| compound | symmetry | theory | plasma frequency ω_p [eV] | Fermi-surface rms average of v_F [×10⁵ m/s] | ρ·λ [×10⁻¹⁶ Ω m²] | min. plasma freq. [eV] | largest principal plasma frequency [eV] | ρλ product along the best axis [×10⁻¹⁶ Ω m²] |
|---|---|---|---|---|---|---|---|---|
| Cl9Cs3Mn2Na | #164 | r²SCAN+U+rVV10 | 0.81 | 2.18 | 171 | 0.49 | 0.92 | 133 |